DFT results

La on Al's site near the interface of amorphous Al2O3 on amorphous InGa3Zn2O8, 0.4 Å into the amorphous InGa3Zn2O8 from interface 1, at a site bonded to 5 O
functional: HISS
remark: one site in one model; a metastable level in HSE06; the glass itself may hold the carrier; includes a wider rearrangement of the stack; involves a charge at which the stack's own anions bond to each other; not converged with the cell's size
transition level above valence band of amorphous InGa3Zn2O8 (+2/+1): 3.39 eV